Calculations on polar orthorhombic (Pca21) HfO2 with Ti on 25% of the cation sites (stress-free, one quasi-random Hf24Ti8O64 cell, single domain, axis 1 the long one and 3 along the polarization as counted from fluorite) with r2SCAN+rVV10 (remark: not checked against measurements) yield a piezoelectric coefficient d33 of -2.5 pm/V, a piezoelectric coefficient d31 of -14.3 pm/V, a piezoelectric coefficient d32 of -2.8 pm/V, a piezoelectric coefficient d15 of -11.6 pm/V, a piezoelectric coefficient d24 of 8.5 pm/V and an effective thin-film piezoelectric constant d33,f, clamped in plane, along c of -5.48 pm/V.
Calculations on the aqueous cleavage of the Ge-O bond of Ge(OH)2F-OSiH3 (a cluster model of SiGe's oxide) by OH⁻ (3 further explicit waters, etchant at 1 mol/L, associative path) with ωB97M-V/C-PCM//B3LYP-D4 (remark: this method missed its lab check; the change with temperature is unreliable) yield a per-bond log10 TST rate (rate in s⁻¹) for 1 M etchant at T = 80 °C of 5.1.
With HSE06-D3(BJ)//r2SCAN+rVV10, we obtain for the reaction HfCl4 → HfCl4* (between the inhibitors) at a full inhibitor layer of (dimethylamino)trimethylsilane (bound by SiMe3(NMe2) + H* → SiC3H9* + C2H7N; 3.4 per nm²), less one molecule per cell, on non-crystalline InGaZnO4 with 6.9 surface OH groups per square nanometer (lateral cell area: 1.16 nm²) (remark: not checked against measurements; one patch of a glass that a learned potential made; the slab has a lower form; the top may be a constrained point on the way into the layer) an energy of the transition state with respect to the separated reactants of -0.42 eV and a ΔE‡ (from the adsorbed state) of 0.23 eV.
With LAK on r2SCAN geometries, we obtain for a Zn atom (bonded to 5 O; 2.60 Å from the defect) at an O vacancy holding two H (charge 0; as two H on metals; the missing O was bonded to 1 In, 1 Ga and 2 Zn; nearest metals Ga at 1.9 Å, Zn at 2.1 Å, Zn at 2.1 Å, In at 2.4 Å and Zn at 3.3 Å) in amorphous In-Ga-Zn oxide (In:Ga:Zn = 2:1:3) (remark: such values missed their lab check; a learned potential made the glass) a C_Q (e²qQ/h) of ⁶⁷Zn of 32.2 MHz.
With rev-vdW-DF2, we obtain for adsorbed PH2 on Si-terminated Mo3Si(110) a d_min(P–Mo), adsorbate P to surface Mo of 2.51 angstrom, a d_min(P–Si), adsorbate P to surface Si of 2.71 angstrom and a phosphorus–hydrogen bond length in the adsorbate of 1.44 angstrom.
With r²SCAN, we obtain for H at an interstitial site in amorphous In-Ga-Zn oxide (In:Ga:Zn = 2:1:2 at. ratio) (H attached to both Zn (1.63 Å) and Ga (1.78 Å), 2.55 Å from the closest O, charge state q = -1) (remark: a learned potential made the glass; this method's wavenumbers just missed their lab check) a wavenumber of the stiffest harmonic H mode of 1620 cm⁻¹ and a Bader atomic charge of H of -0.44 e.
With GGA-PBEsol, we obtain for iron substituting for indium in zinc-blende InP in #216 (neutral charge state, spin magnetic moment 5 μB) an isotropic on-site force constant of Fe of 8.9 eV/Å².
Calculations on gaseous C6H5F (name: fluorobenzene) with ωB97X-D3(BJ) yield a bond distance d(C–F) of 1.349 angstrom, a shortest C–C bond of 1.383 angstrom, a bond length r_max(C–C) of 1.389 angstrom and a bond distance d(C–H) of 1.083 angstrom.
Calculations on a Zn atom (neighbours O at 1.95, 1.97 and 2.03 Å; H at 1.64 Å; nearest metal Zn at 2.82 Å; 1.64 Å from the defect) at an O vacancy holding one H (charge -1; as H on metal; the missing O was bonded to 2 In and 2 Zn; nearest metals Zn at 1.8 Å, In at 2.0 Å, In at 2.3 Å, Zn at 2.4 Å and Zn at 3.3 Å) in amorphous In-Zn oxide (In:Zn = 1:3) with HSE06 ΔSCF on r2SCAN geometries (remark: not checked against measurements; a learned potential made the glass; it may ionize in a larger cell; metals trap two of the electrons, and in HSE06 such forms are almost never as stable as charge +1; without the cell's charged background, about 0.2 eV higher per unit of positive charge) yield a Zn 2p BE shift vs. mean Zn BE of the defect-free film of 0.32 eV.
Calculations on the gas-phase reaction SnEtCl3 → SnHCl3 + C2H4 with r2SCAN-D4//PBE0-D3(BJ) (remark: not checked against measurements) yield a ΔH_298K for the reaction of 139.4 kJ/mol.
Calculations on C-alloyed polar Pca2₁ ZrO2 with C on 3.12% of cation sites (cell and ions relaxed to zero stress, single Zr31CO64 SQS cell) with LDA yield a tr(ε^S)/3 (static, relative) of 23.8, a low-frequency dielectric constant along [100], the long axis, at constant strain of 20.8, an ε22^S (static) of 24.9 and an εcc(0) at fixed strain, c being the polar axis of 25.6.
Calculations on the reaction Si-N + HF → Si-F + H-N of one molecule with one Si-N bond in amorphous Si2N2O (at one 1.75 Å bond picked for a low transition state, with the attacked Si bonded to 4 N, and the leaving N to 3 Si at angles of 115° and 154° to the bond) with rev-vdW-DF2 on r2SCAN+rVV10 geometries (remark: barely checked against measurements; a learned potential made the glass; probably about 0.2 eV too low, to judge by coupled cluster on molecules; the attacked bond doesn't fully break) yield a relative TS energy ΔETS (w.r.t. the gas-phase reactant and guest-free glass) of 0.09 eV and an energy barrier relative to the most stable pre-reaction complex at the bond of 0.38 eV.
With HSE, we obtain for Lu3Ni8Al in #194 (r2SCAN-optimized geometry) a mean Fermi velocity vF of 3.45 ×10⁵ m/s.
Calculations on the reaction Si2Cl6(g) → Si2Cl5* + Cl* (dissociative adsorption) at the two atoms of one dimer (bare Si and bare Si) on otherwise H-covered Si(001)-2×1 (2.36 nm² cell) with transition-state theory on HSE06-D3(BJ)//r2SCAN+rVV10 (remark: r2SCAN+rVV10 missed its lab check on barriers) yield a log10 reaction rate (s⁻¹ per free site, from the gas, 1 Torr, 400 °C) of 3.2, a log10 reaction rate (s⁻¹ per free site, from the gas, 1 Torr, 600 °C) of 2.5, a log10 reaction rate (s⁻¹ per free site, from the gas, 1 Torr, 800 °C) of 2.1, a log10 reaction rate (s⁻¹ per free site, from the gas, 1 Torr, 1000 °C) of 1.8, a log10(k/s⁻¹) from the adsorbed state at 400 °C of 10.4 and a log10(k/s⁻¹) from the adsorbed state at 600 °C of 10.8.
With PBE0-D3(BJ)//ωB97X-D3(BJ), we obtain for the gas-phase dissociative ionization e⁻ + TiCp(NH2)3 → Ti(NH2)3 + Cp⁺ + 2 e⁻ (remark: not checked against measurements) a thermochemical onset at 0 K of 11.45 eV.
Calculations on an In atom (bonded to 5 O; 3.65 Å from the defect) at an O vacancy holding two H (charge 0; as two H on metals; the missing O was bonded to 4 In; nearest metals In at 2.1 Å, In at 2.4 Å, In at 2.7 Å, In at 2.8 Å and In at 3.5 Å) in amorphous In2O3 with LAK on r2SCAN geometries (remark: such values missed their lab check, which had only other elements; a learned potential made the glass; includes a lasting rearrangement of the glass) yield a quadrupole coupling constant C_Q of ¹¹⁵In of 221 MHz.